DFT results

With HSE06-D3(BJ)//r2SCAN+rVV10 with a ωB97M-V cluster correction, we obtain for the reaction O-H* + SiH3Cl → O-SiH3* + HCl (first ligand exchange) on amorphous SiO2 with a surface OH density of 4.1 nm⁻² (simulation box cross-sectional area: 1.45 nm2) (remark: r2SCAN+rVV10 missed its lab check on barriers; one patch of a glass that a learned potential made) an activation barrier (from the adsorbed state) of 1.09 eV, a transition-state energy (relative to the separated reactants) of 0.46 eV, a reverse barrier (from the adsorbed products) of 1.06 eV and an overall barrier (largest rise from any state to a later one, desorption included) of 1.09 eV.